an extra Br atom in amorphous Ti37Al27C36, in one cell, at the most stable site, with nearby atoms Al 2.47, Al 2.76, Ti 2.77, Ti 2.77, Ti 2.87 Å away; r²SCAN (remark: a most stable site has a host atom moved to another place, and a lower one may have been missed; a learned potential made the glass); Br vib. freq. (lowest of 3, fixed host): 110 1/cm; frequency of the second-lowest of the three bromine vibrational modes with the host held fixed: 137 1/cm; ω_max of the three Br vibrational modes in the frozen-host approximation: 169 1/cm